{"compound": "gaseous As(NH2)3", "system": "name: triaminoarsine", "method": "binary-encounter-Bethe (BEB) theory on Hartree-Fock orbitals with an ωB97M-V threshold", "remark": "not checked against measurements", "total electron impact ionisation cross-section at 10 eV [Å²]": 0.213, "total electron impact ionisation cross-section at 12 eV [Å²]": 0.741, "total electron impact ionisation cross-section at 15 eV [Å²]": 1.94, "total electron impact ionisation cross-section at 20 eV [Å²]": 4.21, "total electron impact ionisation cross-section at 30 eV [Å²]": 7.64, "total electron impact ionisation cross-section at 50 eV [Å²]": 10.5}